Simulation summary

Calculations on cadmium incorporated on the indium sublattice (CdIn) (site 2 of 4) in Ga2 In4 P3 Sb3 (Pmm2) (25% Cd-doped) with r2SCAN+D3(BJ) yield a calculated energy gap between occupied and unoccupied states of 0.000 eV.

With DFT-PBE, we obtain for a neutral missing arsenic atom (VAs) in As1 In3 P2 (P3m1) (supercell of 24 atoms) a calculated energy gap between occupied and unoccupied states of 0.000 eV.

Calculations on neutral antisite tellurium on the bismuth sublattice (TeBi) in Bi1 Ge1 Sb1 Te4 (R3m) (supercell of 28 atoms) with rev-vdW-DF2 yield a calculated energy gap between occupied and unoccupied states of 0.000 eV.

With DFT-r2SCAN, we obtain for sulfur incorporated on the arsenic sublattice (SAs) (site 4 of 4) in ordered Ga₀.₆Al₀.₄P₀.₂As₀.₈ (R3m) (25% S-doped) a calculated energy gap between occupied and unoccupied states of 0.000 eV.